Simulation summary

compound & space group & theory & electric field gradient V$_{zz}$ at Re [×10²¹ V/m²] & absolute value of eQV_zz/h at the rhenium nucleus [MHz] & position of the highest-frequency peak in the rhenium NQR spectrum [MHz] & electric field gradient V$_{zz}$ at Ir [×10²¹ V/m²] & EFG asymmetry (Ir) \\
\hline
IrRe & No. 187 & r2SCAN meta-GGA & 6.80 & 319 & 95.7 & -13.9 & 0.00 \\